Compound  Space group  Theory  Result
Hf4C3As  P63/mmc  r²SCAN  cell volume per atom 14.1 Å³ per atom
Cr2PrLaO6  Pmc2_1  r2SCAN+rVV10  ΔEf -3.24 eV per atom
Nd4Ba3O9  Cc  r²SCAN  incompressibility 89 GPa
KSrBiHfO6  F-43m  a fit to the RPA's screening (on r2SCAN's bands)  inverse screening radius 1.39 Å⁻¹